First-principles data

## a-HfO2 with F coverage of 6.7 nm⁻², surface Hf atom (bonded to 3 O and 3 F, and to O of the adsorbate; 2.6 Å below the adsorbate-free surface's top heavy atom) beside intact adsorbed HCOOH, at a coverage of 0.84/nm²
HSE06 ΔSCF on r2SCAN+rVV10 geometries results
remark: its lab check passed, but had no case like this; one small patch, and a learned potential made the glass; the surface is metastable, as it has a lower form; at best metastable, as a reacted form is lower; a bond of the surface opens; less sure for a transition metal in a compound
binding energy offset of the hafnium 4f7/2 photoemission peak from the substrate's own peak: 0.68 eV